Calculated properties

| Formula | Space group | Case | Method | Result |
|---|---|---|---|---|
| Pr2TeSe2 | I-42d, tetragonal | - | r2SCAN+rVV10 | cell volume per atom 28.7 Å³/atom |
| A-type lanthanum oxide | - | - | DD-RSH-CAM with spin-orbit coupling | calculated DD-RSH-CAM direct–fundamental gap difference Eg,dir − Eg 0.16 eV |
| ordered Ga0.75Al0.25N | Cmc2_1, orthorhombic | - | a calculation of effective masses (r2SCAN on HSE06's structure, without spin-orbit coupling) | average hole effective mass 1.70 m_e; lowest hole effective mass in any crystal direction 1.44 m_e; largest principal effective mass of holes 1.97 m_e; hole density-of-states effective mass 2.26 m_e; VB1–VB2 splitting at the VBM 0.03 eV; smallest separation ΔE_min to the next band for near-edge hole states 0.00 eV |
| Ag2TiAl | P2/m | (001) surface | r2SCAN | E_surf 0.92 J/m^2 |
| NiRhPb3(100) surface | Pnma, orthorhombic | - | r2SCAN | molecular H2S adsorption energy (DFT, r2SCAN) -0.15 eV |
| Ba3Mg2 | R-3 | - | r2SCAN | cell volume per atom 50.1 Å³/atom |
| LiCdAlP2 | I2_12_12_1, orthorhombic | - | an optimally tuned hybrid (PBE-based) | tuned fraction of short-range exact exchange 24.0 %; second central moment of the Wannier function used in the tuning procedure 3.50 Å² |
| TaHS2 | R3m, rhombohedral | - | r2SCAN+rVV10 | formation energy per atom -1.01 eV atom⁻¹ |
| Th2Pd6Be | Fm-3m, cubic | - | r2SCAN | net magnetic moment μ 0.00 μ_B/atom |
| SrSc7Hf8N16 | R-3m | - | r2SCAN | theoretical density 9.03 g/cm3; cohesive energy 6.93 eV atom⁻¹; total density of states (TDOS) at EF 0.212 per eV per atom |
| AgZnAuSiS4 | I-4 | (101) surface | r2SCAN+rVV10 | E_surf 0.47 J/m^2 |
| Sr5Co2N4 | P4/ncc, tetragonal | - | r2SCAN | theoretical density 4.39 g/cm3; energy relative to competing phases -13 meV atom⁻¹; cohesive energy 4.10 eV atom⁻¹ |
| Mo2Pd | P-1, triclinic | - | r2SCAN | modulus of rigidity 74 GPa; elastic modulus (E) 202 GPa |
| strontium pyroniobate(010) surface | Cmcm, orthorhombic | - | r2SCAN | IP 6.70 eV |
| Ti5CN3 | R3, rhombohedral | - | r2SCAN | cell volume per atom 10.7 Å³/atom |
| Ti2Ge | P4/nmm, tetragonal | - | r2SCAN | cell volume per atom 16.4 Å³/atom |